When Be3 S1 Se3 Te2 Zn3 in No. 157 is calculated with RPBE, the electron effective mass is 0.17 m_e.